First-principles data

cation-ordered wurtzite Zn3WN4 | r2SCAN+rVV10 | atomic volume 12.1 Å^3/atom
AlHF2 in C2/c | r2SCAN+rVV10 | atomic volume 9.9 Å^3/atom